Calculated properties

r2SCAN meta-GGA run on Zn6Lu3K2Ge4 [P-3m1, No. 164] finished: energy above competing phases = 40 meV/atom, states at Fermi level = 0.30 per eV per atom
r2SCAN meta-GGA run on RuScSb [Pnma, No. 62] finished: energy above competing phases = 51 meV/atom, states at Fermi level = 0.21 per eV per atom
r2SCAN+rVV10 run on GaInPt [F-43m, No. 216] finished: energy above competing phases = 61 meV/atom, states at Fermi level = 0.36 per eV per atom
r2SCAN+rVV10 run on infinite-layer FeSrO2 finished: energy above competing phases = 72 meV/atom
r2SCAN+rVV10 run on LiGe2P2 [R-3m, No. 166] finished: energy above competing phases = 38 meV/atom, states at Fermi level = 0.21 per eV per atom
r2SCAN meta-GGA run on HfKF5 [Pnma, No. 62] finished: energy above competing phases = 11 meV/atom
r2SCAN meta-GGA run on Cu3KS2 [C2/m, No. 12] finished: energy above competing phases = 13 meV/atom
r2SCAN meta-GGA run on Mo2ZnLi2N4 [P-3m1, No. 164] finished: energy above competing phases = 12 meV/atom
r2SCAN meta-GGA run on SnPb2Sr [P3m1, No. 156] finished: energy above competing phases = 22 meV/atom, states at Fermi level = 0.16 per eV per atom
r2SCAN meta-GGA run on K2Si4O9 [P-3, No. 147] finished: energy above competing phases = 21 meV/atom
r2SCAN+rVV10 run on SnMgK2I6 [R3, No. 146] finished: energy above competing phases = 45 meV/atom
r2SCAN+rVV10 run on SrSbH [P21/m] finished: energy above competing phases = 93 meV/atom, states at Fermi level = 0.13 per eV per atom
r2SCAN+D4 run on ScSF [C2/m, No. 12] finished: energy above competing phases = 66 meV/atom
r2SCAN meta-GGA run on Be(OH)F [Pmn21] finished: energy above competing phases = 60 meV/atom
r2SCAN meta-GGA run on InAgBa6N2 [P-6m2, No. 187] finished: energy above competing phases = 16 meV/atom, states at Fermi level = 0.66 per eV per atom
r2SCAN meta-GGA run on Sn3Pt2PdAc3 [P-62m, No. 189] finished: energy above competing phases = -13 meV/atom, states at Fermi level = 0.31 per eV per atom
r2SCAN meta-GGA run on WTaRbO6 [P4_1, No. 76] finished: energy above competing phases = -25 meV/atom
r2SCAN+rVV10 run on Ag2Tl2SiS4 [Ibam, No. 72] finished: energy above competing phases = -10 meV/atom
r2SCAN+rVV10 run on CdHgS2 [C2/c, No. 15] finished: energy above competing phases = 21 meV/atom
r2SCAN+rVV10 run on In2SeS [C2/c] finished: energy above competing phases = 26 meV/atom
r2SCAN+rVV10 run on Na2GeSeCl2 [Pmn21] finished: energy above competing phases = 48 meV/atom
HSE06+D3 run on Zn2SeIBr [P4_2mc, No. 105] finished: energy above competing phases = 9 meV/atom
r2SCAN+rVV10 run on MgCl2 [Pnma] finished: energy above competing phases = 7 meV/atom
r2SCAN meta-GGA run on CdKRbSiS4 [I-4, No. 82] finished: energy above competing phases = 28 meV/atom